Calculated properties

When a sheet of Ga6Te3Se2S is calculated with PBE+D4 (remark: doubtful), the electron affinity is 4.08 eV.
When the (10-10) surface plane of trigonal Li2SnF6 (lithium hexafluorostannate) (P-31m) (17.5 Å slab) is calculated with r2SCAN, the electron affinity is 2.97 eV.
When a rhombohedral B2NP(11-20) slab (R3m) (7.2 Å slab) is calculated with PBE, the electron affinity is 4.83 eV.
When an orthorhombic HgCd3MgTe5(100) slab (Imm2) (9.4 Å slab) is calculated with LDA, the electron affinity is 4.13 eV.
When a monoclinic ordered Hf0.5Zr0.5O2(010) slab (Pc) (15.1 Å slab) is calculated with PBEsol, the electron affinity is 3.61 eV.
When the (11-20) surface of AlGaN2 (P3m1) (9.5 Å film) is calculated with HSE06@PBE, the electron affinity is 3.22 eV.
We ran PBE+D3 on a sheet of rhombohedral ZnSnSe2 (R3m) (3-layer) (remark: doubtful) and found that its electron affinity is 6.15 eV.
When the (11-20) surface of CuPt-ordered In2PAs (R3m) (8.5 Å film) is calculated with SCAN, the electron affinity is 3.97 eV.
When a hexagonal CaKCO3F(11-20) slab (P-6m2) (10.3 Å slab) is calculated with r2SCAN, the electron affinity is 1.29 eV.
We ran WC on a rhombohedral GaInNAs(11-20) slab (R3m) (5.7 Å slab) and found that its electron affinity is 4.72 eV.
We ran rev-vdW-DF2 on a sheet of rhombohedral GeSb2Te4 (GST-124) (R3m) (layer count 1) (remark: doubtful) and found that its electron affinity is 4.94 eV.
When a neutral Te monovacancy (site 2 of 6) in a sheet of BiScSb2Te6 (simulation box of 20 atoms) is calculated with LDA (remark: doubtful), the electron affinity is 4.77 eV.
When a sheet of BiSbS3 is calculated with HSEsol, the electron affinity is 5.08 eV.
When a rhombohedral ordered Ga0.6Al0.4P(11-20) slab (R3m) (7.8 Å slab) is calculated with HSE06, the electron affinity is 3.94 eV.
When a ZB gallium monoarsenide(110) slab (8.2 Å slab) is calculated with r2SCAN, the electron affinity is 3.88 eV. In the lab, it shows an electron affinity of 4.07 eV (single crystal, (110) face, photoelectric threshold minus gap).
We ran LDA on a wurtzite cadmium monosulfide(10-10) slab (14.6 Å slab) and found that its electron affinity is 4.57 eV. When CdS (P63mc) is measured, the electron affinity is 4.5 eV (n-type).